Task: estimate the r2SCAN+rVV10, against HSE06's band edges result for a H interstitial defect in In6Al6SbAs11 (P222_1).
Answer: defect's deepest level, from the nearer band edge 0.36 eV, defect's donor level, below the conduction-band bottom 0.72 eV, defect's acceptor level, above the valence-band top 0.36 eV and formation energy of interstitial H⁺ at the valence-band top 1.50 eV